| crystal | symmetry | case | method | remark | result |
|---|---|---|---|---|---|
| ferroelectric lithium metatantalate | - | As replacing Li (AsLi), μi = μi(pure element) for every species | rev-vdW-DF2 with HSE06 band edges | not checked against measurements | defect formation energy at mid-gap 3.03 eV; stable charge state q at midgap EF 2 e |
| diamond-cubic germanium | - | interstitial Cl atom (Cl_{i}), μi = μi(pure element) for every species | rev-vdW-DF2 with HSE06 band edges | an unsure finite-size correction; a lower state may be missing; not checked against measurements | defect formation energy at mid-gap 1.61 eV; stable charge state q at midgap EF 1 e |
| tetragonal hafnium(IV) oxide | - | Na replacing Hf (NaHf), μi = μi(pure element) for every species | r2SCAN with HSE06 band edges | not checked against measurements | defect formation energy at mid-gap 5.71 eV; stable charge state q at midgap EF -3 e |
| 4H-carborundum | - | Ge replacing Si (GeSi), substitution at the 2b Wyckoff site, 4-fold coordinated by carbon, mean distance 1.89 Å, chemical potentials set to those of the pure elements | HSE | not checked against measurements | defect formation energy at mid-gap 1.35 eV; stable charge state q at midgap EF 0.00 e; formation energy E_f of the defect with charge 0 for a Fermi level at the top of the valence band 1.35 eV |
| GeAsSe | Pnna | interstitial C, with the pure elements as reservoirs | HSE | a lower state may be missing; not checked against measurements | defect formation energy at mid-gap 3.35 eV; stable charge state q at midgap EF 0.00 e; formation energy E_f of the defect with charge +1 for a Fermi level at the top of the valence band 2.39 eV; formation energy E_f of the defect with charge 0 for a Fermi level at the top of the valence band 3.35 eV; formation energy E_f of the defect with charge -2 for a Fermi level at the top of the valence band 6.94 eV |
| hexagonal moly disilicide | - | interstitial N atom (N_{i}), μi = μi(pure element) for every species | r2SCAN with HSE06 band edges | an unsure finite-size correction; a lower state may be missing; not checked against measurements | defect formation energy at mid-gap 2.81 eV; stable charge state q at midgap EF -1 e |
| 2H-WSe2 | P63/mmc | H on Se's site, with the pure elements as reservoirs | HSE | not checked against measurements | defect formation energy at mid-gap 2.72 eV; stable charge state q at midgap EF 0.00 e; formation energy E_f of the defect with charge +1 for a Fermi level at the top of the valence band 2.33 eV; formation energy E_f of the defect with charge 0 for a Fermi level at the top of the valence band 2.72 eV; formation energy E_f of the defect with charge -1 for a Fermi level at the top of the valence band 3.76 eV |
| alpha-Al2O3 | R-3c | Cl on O's site, with the pure elements as reservoirs | r2SCAN with HSE06 band edges | not converged with the cell's size; not checked against measurements | defect formation energy at mid-gap 6.24 eV; stable charge state q at midgap EF 1 e |
| lead zirconate titanate 50/50 | #160 | Sn replacing Ti (SnTi), μi = μi(pure element) for every species | r2SCAN with HSE06 band edges | not checked against measurements | defect formation energy at mid-gap 4.59 eV; stable charge state q at midgap EF 0.00 e |
| zinc-blende GeSi | F-43m | W on Ge's site, with the pure elements as reservoirs | r2SCAN with HSE06 band edges | not checked against measurements | defect formation energy at mid-gap 3.41 eV; stable charge state q at midgap EF 0.00 e |
| Si2CN4 | Aea2 | In on Si's site, with the pure elements as reservoirs | HSE | not checked against measurements | defect formation energy at mid-gap 3.71 eV; stable charge state q at midgap EF -1 e; formation energy E_f of the defect with charge 0 for a Fermi level at the top of the valence band 5.94 eV; formation energy E_f of the defect with charge -1 for a Fermi level at the top of the valence band 6.61 eV; formation energy E_f of the defect with charge -3 for a Fermi level at the top of the valence band 17.20 eV |
| wurtzite aluminium nitride | #186 | Na replacing Al (NaAl), μi = μi(pure element) for every species | r2SCAN with HSE06 band edges | not converged with the cell's size; not checked against measurements | defect formation energy at mid-gap 5.54 eV; stable charge state q at midgap EF -2 e |
| zinc-blende GaSb | F-43m | Si on Sb's site, with the pure elements as reservoirs | rev-vdW-DF2 with HSE06 band edges | an unsure finite-size correction; not checked against measurements | defect formation energy at mid-gap 0.24 eV; stable charge state q at midgap EF -1 e |
| B1 magnesium monoxide | - | interstitial H atom (H_{i}), μi = μi(pure element) for every species | HSE | not checked against measurements | defect formation energy at mid-gap 1.84 eV; stable charge state q at midgap EF 1 e; formation energy E_f of the defect with charge +1 for a Fermi level at the top of the valence band -1.43 eV; formation energy E_f of the defect with charge -1 for a Fermi level at the top of the valence band 8.25 eV |
| cubic boron monophosphide | - | Si replacing P (SiP), μi = μi(pure element) for every species | r2SCAN with HSE06 band edges | not checked against measurements | defect formation energy at mid-gap 1.47 eV; stable charge state q at midgap EF -1 e |
| sphalerite-type cadmium(II) telluride | - | Fe replacing Cd (FeCd), μi = μi(pure element) for every species | r2SCAN+rVV10 with HSE06 band edges | not checked against measurements | defect formation energy at mid-gap 1.31 eV; stable charge state q at midgap EF 0.00 e |